First-principles data

Compound & Case & Method & Remark & Result \\
\hline
bare Ru(0001) & C atom (in C6H5S; bonded to 2 C and S, and to Ru of the surface) of reacted PhSH (split into C6H5S (on Ru) and H (on Ru)), coverage 0.99 per nm² & r2SCAN ΔSCF on r2SCAN+rVV10 geometries & not checked against measurements; other products may be lower & core-level C 1s binding-energy shift (relative to C bonded to 2 C and S in gaseous PhSH, after adding the adsorbate-free surface's work function) -1.43 eV; initial-state part of the C 1s shift (relative to C bonded to 2 C and S in gaseous PhSH, after adding the adsorbate-free surface's work function) 1.43 eV; final-state (screening) part of the C 1s shift (relative to C bonded to 2 C and S in gaseous PhSH, after adding the adsorbate-free surface's work function) -2.86 eV \\
OH-terminated α-cristobalite SiO2(101) bearing 4.9 single Si–OH groups per square nanometer & C atom (in C4H13N2Zr; bonded to 3 H and N; C-N 1.44 Å) of the adsorbed product of the step O-Zr(NMe2)3* → O-ZrH(NMe2)2* + MeN=CH2 (earlier: Zr(NMe2)4 binds at O-H and loses NMe2 as HNMe2), coverage 0.61 per nm² & r2SCAN ΔSCF on r2SCAN+rVV10 geometries & not checked against measurements; the product may have lower forms & change in C 1s binding energy from that of C bonded to 3 H and N in tetrakis(dimethylamino)zirconium vapour 0.46 eV; initial-state contribution to the C 1s core-level shift relative to C bonded to 3 H and N in gas-phase Zr(NMe2)4 0.98 eV; final-state (screening) part of the C 1s shift (relative to C bonded to 3 H and N in gaseous Zr(NMe2)4) -0.52 eV \\
amorphous Al2O3 with 7.2 F per nm² & C atom (bonded to 3 H and O) of intact adsorbed MeOH, coverage 0.90 per nm² & r2SCAN ΔSCF on r2SCAN+rVV10 geometries & not checked against measurements; one small patch, and a learned potential made the glass; the surface is metastable, as it has a lower form & C 1s ΔBE vs. C bonded to 3 H and O in MeOH gas 1.16 eV; initial-state part of the C 1s shift (relative to C bonded to 3 H and O in gaseous MeOH) 2.07 eV; final-state (screening) part of the C 1s shift (relative to C bonded to 3 H and O in gaseous MeOH) -0.91 eV \\
InGaZnO4 (amorphous, bare surface) & C atom (bonded to H, 2 C and Mg; one of 2 alike) of intact adsorbed MgCp2, coverage 0.86 per nm² & PBEsol ΔSCF on r2SCAN+rVV10 geometries & not checked against measurements; one small patch, and a learned potential made the glass; partly dissociated, with a bond stretched by over 18%; at best metastable, as a reacted form is lower & C 1s binding energy shift relative to C bonded to H, 2 C and Mg in gas-phase MgCp2 -0.47 eV \\
clean monoclinic HfO2(001) surface & C atom (bonded to 3 H and C) of intact adsorbed EtSH, coverage 0.95 per nm² & HSE06 ΔSCF on r2SCAN+rVV10 geometries & not checked against measurements; the surface is metastable, as it has a lower form; at best metastable, as a reacted form is lower & C 1s BE shift referenced to C with 3 H and one C as bonded neighbours in ethanethiol vapour -0.14 eV \\
Mo(110) with one threefold-site O atom per two top-layer Mo atoms (2×1 periodicity) & C atom (bonded to H and 2 C; C-C 1.37 to 1.44 Å; one of 2 alike) of intact adsorbed MgCp2, coverage 0.89 per nm² & RPBE ΔSCF on r2SCAN+rVV10 geometries & not checked against measurements; partly dissociated, with a bond stretched by over 18% & core-level C 1s binding-energy shift (relative to C bonded to H, 2 C and Mg in gaseous MgCp2, after adding the adsorbate-free surface's work function) -1.00 eV \\
TiSi2(001) (Strukturbericht C54, clean surface) & C atom (bonded to 3 H and C; one of 4 alike) of intact adsorbed SiH2(NEt2)2, coverage 0.64 per nm² & RPBE ΔSCF on r2SCAN+rVV10 geometries & not checked against measurements; the thin slab distorts; the surface is metastable, as it has a lower form; partly dissociated, with a bond stretched by over 18% & core-level C 1s binding-energy shift (relative to C bonded to 3 H and C in gaseous SiH2(NEt2)2, after adding the adsorbate-free surface's work function) -1.48 eV \\
adsorbate-free Si(100) with buckled Si-Si dimers in a p(2×2) arrangement & C atom (bonded to 3 H and N; one of 4 alike) of intact adsorbed SiH2(NMe2)2, coverage 0.85 per nm² & PBEsol ΔSCF on r2SCAN+rVV10 geometries & not checked against measurements; partly dissociated, with a bond stretched by over 18% & core-level C 1s binding-energy shift (relative to C bonded to 3 H and N in gaseous SiH2(NMe2)2) -0.22 eV \\
bare (100) face of TiN & C atom (bonded to H, 2 C and Ru; one of 5 alike) of intact adsorbed (benzene)(1,3-cyclohexadiene)ruthenium, coverage 0.86 per nm² & RPBE ΔSCF on r2SCAN+rVV10 geometries & not checked against measurements; partly dissociated, with a bond stretched by over 18% & core-level C 1s binding-energy shift (relative to C bonded to H, 2 C and Ru in gaseous Ru(C6H6)(chd), 1.43, 1.52 and 2.16 Å from its heavy neighbours, after adding the adsorbate-free surface's work function) -2.02 eV \\
clean β-Si3N4(0001) surface & C atom (bonded to 3 H and N; one of 2 alike) of intact adsorbed HNMe2, coverage 0.67 per nm² & HSE06 ΔSCF on r2SCAN+rVV10 geometries & not checked against measurements; the surface is metastable, as it has a lower form & core-level C 1s binding-energy shift (relative to C bonded to 3 H and N in gaseous HNMe2) 0.33 eV \\
bare NiSi(010), in the setting Pnma, whose b is the shortest axis & C atom (bonded to 2 F and C, and to Si of the surface; one of 2 alike) of intact adsorbed hexafluorobutadiene, coverage 0.89 per nm² & RPBE ΔSCF on r2SCAN+rVV10 geometries & not checked against measurements; the thin slab distorts; the surface is metastable, as it has a lower form; at best metastable, as a reacted form is lower & chemical shift of the carbon 1s binding energy relative to C with 2 F and one C as neighbours in C4F6 vapour after adding the work function of the surface without adsorbate -3.01 eV \\
bare (110) face of NiAl & C atom (in C5MoO5; bonded to O and Mo; one of 5 alike) of reacted Mo(CO)6 (split into C5MoO5 (on Al and Ni) and CO (on Ni)), coverage 1.08 per nm² & RPBE ΔSCF on r2SCAN+rVV10 geometries & not checked against measurements; other products may be lower & C 1s core-level shift (work function of the adsorbate-free surface added) with respect to C bound to O and Mo in gaseous molybdenum hexacarbonyl -2.50 eV \\
bare W(110) & C atom (in CO; bonded to O, and to 3 W of the surface) of the adsorbed product of the step Mo(CO)6 → Mo(CO)5* + CO*, coverage 0.88 per nm² & PBEsol ΔSCF on r2SCAN+rVV10 geometries & not checked against measurements; the product may have lower forms & C 1s core-level shift (work function of the adsorbate-free surface added) with respect to C bound to O and Mo in gaseous molybdenum hexacarbonyl -3.62 eV \\